CdSbP (I212121)
functional: vdW-DF3-opt1
remark: doubtful: it includes the strain energy of another functional's geometry
ΔHf: 0.00 eV/atom

Li2AgPSeS3 (Cm)
functional: r2SCAN meta-GGA
ΔHf: -0.78 eV/atom

PtAl4Sn (P4/mmm)
functional: r2SCAN+rVV10
ΔHf: -0.41 eV/atom

YZr2Rh3 (P4/mmm)
functional: DFT (PBEsol)
ΔHf: -0.78 eV/atom

ordered ZnTe0.5Se0.5 (Cm)
functional: MACE-MPA-0 (machine-learned potential)
ΔHf: -0.48 eV/atom

ScGe2 (Cmcm)
functional: DFT-LDA
ΔHf: -0.66 eV/atom

LaSc3InN5 (Imm2)
functional: PET-OMAD-S (machine-learned potential)
ΔHf: -1.35 eV/atom

ordered RbCuTe0.5Se0.5 (Amm2)
functional: MACE-MPA-0 (machine-learned potential)
ΔHf: -0.64 eV/atom

TiPdPb (F-43m)
functional: r2SCAN meta-GGA
ΔHf: -0.39 eV/atom

ScPd2Ag (P4/mmm)
functional: DFT (PBEsol)
ΔHf: -0.71 eV/atom

NbAu2 (Cmcm)
functional: HSE06 hybrid DFT
remark: doubtful: it includes the strain energy of another functional's geometry
ΔHf: -0.09 eV/atom

Rb2PdF3Br (Amm2)
functional: GAM
ΔHf: -1.96 eV/atom

Mg2Cu3Sb (P-3m1)
functional: HSE06 hybrid DFT
ΔHf: -0.06 eV/atom

InGa2BP4 (R3m)
functional: r2SCAN+rVV10
remark: doubtful: it includes the strain energy of another functional's geometry
ΔHf: -0.21 eV/atom

GaAl2Sb3 (C222)
functional: DFT (PBEsol)
ΔHf: -0.11 eV/atom

ordered In0.25Ga0.75P (R3m)
functional: TPSS
remark: doubtful: it includes the strain energy of another functional's geometry
ΔHf: -0.33 eV/atom

In2AsSb (P4/nmm)
functional: r2SCAN meta-GGA
ΔHf: -0.05 eV/atom

AlTiPt6 (P4/mmm)
functional: HSE06 hybrid DFT
ΔHf: -0.95 eV/atom

TiRuRhGe (F-43m)
functional: WC
remark: doubtful: it includes the strain energy of another functional's geometry
ΔHf: -0.65 eV/atom

Ge3S3Se2Te (P3m1)
functional: HSE06 hybrid DFT
remark: doubtful: it includes the strain energy of another functional's geometry
ΔHf: -0.05 eV/atom

ScTi2B4 (Immm)
functional: r2SCAN+rVV10+SOC
ΔHf: -0.89 eV/atom

YPt2Ag (I4/mmm)
functional: r2SCAN meta-GGA
ΔHf: -0.83 eV/atom

RuNiGe (P4/nmm)
functional: HSE06 hybrid DFT
ΔHf: -0.27 eV/atom

NbNi2 (Cmcm)
functional: DFT-LDA
remark: doubtful: it includes the strain energy of another functional's geometry
ΔHf: -0.27 eV/atom

ordered KTa0.5Nb0.5O3 (Imm2)
functional: MS0
remark: doubtful: it includes the strain energy of another functional's geometry
ΔHf: -2.76 eV/atom

Pb3CdS4 (C2/m)
functional: DFT-LDA
ΔHf: -0.60 eV/atom

La2MnCoSi6 (Amm2)
functional: DFT (PBEsol)
remark: doubtful: it relaxed to a cell whose proportions differ from the given one's by over 8%
ΔHf: -0.67 eV/atom

ordered Ga0.75Al0.25As0.25P0.75 (Pm)
functional: r2SCAN+SOC
ΔHf: -0.55 eV/atom

Rb2AuH (R-3m)
functional: rSCAN
remark: doubtful: it includes the strain energy of another functional's geometry
ΔHf: -0.21 eV/atom

Sc4AuIn3 (P4/mmm)
functional: DFT-LDA
remark: doubtful: it includes the strain energy of another functional's geometry
ΔHf: -0.58 eV/atom

YCu4Al (F-43m)
functional: DFT (PBEsol)
ΔHf: -0.29 eV/atom

CdSnAsSb (I212121)
functional: TM
remark: doubtful: it includes the strain energy of another functional's geometry
ΔHf: 0.01 eV/atom